Ge2SnN4 (R3m) by PBE => computed band gap 0.75 eV
spinel Cr<sub>2</sub>CdS<sub>4</sub>, (001)-plane biaxial strain: +1% by HSE06 => computed band gap 1.95 eV [observed: unstrained Cr2CdS4 (spinel, Fd-3m): optical gap = 1.57 eV (absorption edge)]
LaNi4Au (P-6m2) by r2SCAN => computed band gap 0.00 eV
AuCuSn2 (P-3m1), +3% uniaxial strain along [1-100], other dimensions held by optB88-vdW => computed band gap 0.00 eV
AlInP<sub>2</sub> (P-4m2, no. 115), (001)-plane biaxial strain: +1.6% by GW (G0W0@PBE) => computed band gap 2.20 eV [observed: Al0.5In0.5P (alloy, F-43m): smallest direct gap = 2.61 eV (film, 6e+17 carriers per cm³, p-type cladding layer in laser structure, photoreflectance)]
K<sub>3</sub>As (Fm-3m, no. 225), (110)-plane biaxial strain: +2% by HSE06@PBE => computed band gap 1.17 eV
SnLi<sub>8</sub>O<sub>6</sub> (R-3, no. 148) by SCAN => computed band gap 4.71 eV
GeSi<sub>2</sub> (Imm2, no. 44) by HSE06@PBE => computed band gap 1.06 eV
MoNbS<sub>4</sub> (P-6m2, no. 187), (0001)-plane biaxial strain: +1.5% by r2SCAN+SOC => computed band gap 0.00 eV
CrKAs<sub>2</sub>S<sub>7</sub> (C2, no. 5), (001)-plane biaxial strain: +2.4% by PBE => computed band gap 0.49 eV
2H-AlP by PBEsol0 => computed band gap 3.47 eV [observed: AlP (phase not stated): band gap = 2.45 eV (approximate)]
TiKSe<sub>2</sub> (R3m, no. 160), (0001) plane strained biaxially by -4.5%, remaining dimensions unchanged by PBEsol => computed band gap 0.00 eV